Simulation summary

At the EAM (force field) level, Ti6WAl5 (space group Cmmm) (remark: doubtful: it relaxed to a cell whose proportions differ from the given one's by over 8%) shows a volume per atom of 17.6 Å³ per atom.
At the r2SCAN level, a Ni substitutional on vanadium in tetragonal spinel ZnV2O4 (1 in 8) (remark: not the ground state) shows a lattice parameter a of 5.914 Å, a c of 8.375 Å and a mean distance between the dopant and its 6 nearest neighbours of 2.057 Å.
At the MS1 level, Sc4AsP2Se (space group P4/mmm) shows a D(E) averaged from about 0.4 eV below to about 0.4 eV above EF of 0.230 states/eV per atom and an enthalpy of mixing ΔH_mix from the Pm-3m end members Sc4As3Se and Sc4P3Se of 5.906 meV per atom.
According to r²SCAN+rVV10, a C substitutional on N (next to 2 Fe) in Ca2FeN2 (space group C2/m) (1 in 12) (remark: not the ground state; doubtful: it includes the strain energy of another functional's geometry) has an energy of substitution of 1.79 eV.
According to PBEsol, SrMg6Zn4 (space group P-6m2) (remark: doubtful) has a D(E) averaged from about 0.4 eV below to about 0.4 eV above EF of 0.366 states/eV per atom.
At the HSE06 level, the B19 MoPt (110) surface (7.0 Å film) shows an E_vac − EF of 4.55 eV.
According to LDA, As substituting for Te in Cs6OTe2 (space group Fm-3m) (25% As) (remark: doubtful) has a calculated maximum gap around the Fermi energy of 0.738 eV and a calculated HOMO-LUMO energy gap ΔEHL of 0.000 eV.
According to SCAN+rVV10, the ordered GaP0.2As0.6Sb0.2 (010) surface (space group Imm2) (6.1 Å film) has an electron affinity χ of 4.81 eV.
At the PBEsol level, K2NaSbO4 (space group I-4) shows a me* of 0.48 m0.
According to PET-OMat-S (machine-learned potential), the RbScS2 (11-20) surface (space group R-3m) (5.7 Å film) has a surface formation energy of 0.51 J/m2.
At the PBEsol level, the AgCuZn2 (100) surface (space group I-4m2) (9.3 Å film) shows an E_vac − EF of 4.39 eV.
At the SG4 level, an As substitutional on Bi in tristrontium dibismuthide (space group P-3m1) (1 in 12) shows a calculated HOMO-LUMO energy gap ΔEHL of 0.175 eV.
According to r2SCAN, the (100) surface of HfPt2Cu (space group I4/mmm) (5.9 Å film) has an E_vac − EF of 4.63 eV.
According to PET-OMAD-S (machine-learned potential), Sc5CN4 (space group I4/m) has a bulk modulus of 192 GPa.
At the r²SCAN+rVV10 level, the Ta3WMo8 (001) surface (space group Immm) (14.3 Å film) shows an E_vac − EF of 4.18 eV.
According to r2SCAN, a neutral Ti vacancy (site 1 of 3) in HfZrTi3N5 (space group I4mm) (50-atom cell) has an average displacement of first-nearest-neighbor atoms away from the defect site of 0.115 Å and a largest displacement magnitude among host-lattice atoms of 0.145 Å.
According to vdW-DF3-opt1, a Ge substitutional on Al in HfCu2Al (space group P6_3/mmc) (1 in 8) has a D(E) averaged from about 0.4 eV below to about 0.4 eV above EF of 0.355 states/eV per atom.
According to r2SCAN, a neutral Sn antisite on the Au site (site 2 of 3) in Au5Cu3Sn8 (space group P-3m1) (48-atom cell) has a D(E) averaged from about 0.4 eV below to about 0.4 eV above EF of 0.355 states/eV per atom.
At the PBE0 level, a neutral vacant In site in ordered In0.2Al0.8P (space group I-4m2) (50-atom cell) shows a calculated maximum gap around the Fermi energy of 1.248 eV, a calculated HOMO-LUMO energy gap ΔEHL of 0.000 eV, a total spin moment ms of the cell of 1 Bohr magnetons and a largest atomic spin magnetic moment of 0.135 Bohr magnetons.
According to TASK, the CdSiSb2 (110) surface (space group I-42d) (6.7 Å film) has a valence band maximum below the vacuum level of 4.92 eV.
According to mBEEF, HfAgZn (space group I4mm) (remark: doubtful: it includes the strain energy of another functional's geometry) has a ΔEf of -0.09 eV atom⁻¹.
According to PBEsol, a neutral O interstitial in Ca4Cu (space group Pm-3m) (40-atom cell) (remark: doubtful) has a D(E) averaged from about 0.4 eV below to about 0.4 eV above EF of 0.932 states/eV per atom.
At the HISS level, the (11-20) surface of Zr2GaN (space group R3m) (9.7 Å film) shows a calculated electronic band gap of 0.00 eV.
According to PET-OMat-S (machine-learned potential), a neutral Pb interstitial in PbSnSSe (space group P21/m) (32-atom cell, from the pure elements) has a defect formation energy of 2.12 eV.
According to vdW-DF2, a neutral Cu vacancy in TiCu4ZnAl2 (space group P4/mmm) (32-atom cell, from the pure elements) (remark: doubtful: it includes the strain energy of another functional's geometry) has a defect formation energy of 0.12 eV.
According to MACE-MPA-0+D3(BJ) (machine-learned potential), HfSHBr (space group R3m) has a ΔEf of -1.41 eV atom⁻¹.
At the r2SCAN level, a neutral vacant Si site (site 1 of 3) in ordered Si0.5Sn0.5 (space group C2) (30-atom cell) (remark: doubtful: a label or description may not fit the structure that was computed) shows an average displacement of first-nearest-neighbor atoms away from the defect site of -0.449 Å.
According to PBEsol, the (10-10) surface of YPd2Si (space group P63/mmc) (3.7 Å film) has a surface formation energy of 1.90 J/m2.
According to mTASK, a C substitutional on N in Mn3AuN (space group Pm-3m) (1 in 8) (remark: not the ground state) has a D(E) averaged from about 0.4 eV below to about 0.4 eV above EF of 0.275 states/eV per atom, a spin polarization ratio near the Fermi energy of -38.64 %, a total spin moment ms of the cell of 92.32 Bohr magnetons and a largest atomic spin magnetic moment of 3.951 Bohr magnetons.
At the PBEsol level, a neutral Pt self-interstitial in ZrPt5Zn4 (space group P4/mmm) (40-atom cell, from the pure elements) shows a defect formation energy of 4.43 eV.
At the PET-OMAD-S (machine-learned potential) level, K2PbSeTe (space group P2_1/m) shows a bulk modulus of 13 GPa.
According to PBEsol+DMFT, a Br substitutional on Te in Y5Ni2Te (space group Fmmm) (1 in 4) has a largest long-lived d-shell local moment in the paramagnetic state of 0.031 Bohr magnetons and a maximum equal-time d-shell moment of 1.033 Bohr magnetons.